formula, symmetry, system, method, remark, result
ZrRu2Ge2, I4/mmm, -, DFT-PBEsol, -, incompressibility 183 GPa
ordered Hf1.5Zr1.5N, R-3, 2 + 2 superlattice, WC, -, DOS within ~0.4 eV of E_F 0.734 states/eV per atom
La2AgAuO4 (lanthanum silver gold oxide), P-1, 1 + 1 superlattice, SG4, -, average electron effective mass 0.57 m_0
GaTeSiAs, -, "sheet, two layers, turned 180°, Te over As", PBEsol+D3(BJ), doubtful, ionisation energy 5.25 eV
TiTaRe2Mo2, Imm2, 1 + 1 superlattice, DFT-r2SCAN, -, formation enthalpy -0.09 eV/atom
chromium sulfide chloride, -, "ultrathin sheet, two layers, parallel, Cl over Cr", DFT-HSE06, -, net magnetic moment μ 1.00 Bohr magnetons per atom
La2Y2Mg2AlGa, Pma2, 2 + 2 superlattice, DFT-r2SCAN, -, average volume per atom 27.2 Å^3/atom
LaGaSe2 (lanthanum gallium selenide), Pmn21, -, Hartree-Fock, -, absorption edge at α = 10 μm⁻¹ 7.359 eV; optical reflectivity at a wavelength of 589 nm 16.55 %; real part of the complex refractive index at 589 nm 2.371; optical constant k at λ = 589 nm 0.000; real part of the complex refractive index at 193 nm 3.041; optical constant k at λ = 193 nm 0.000